* NaInSe2 (space group R-3m, no. 166): vdW-DF2 calculated smallest direct gap 0.680 eV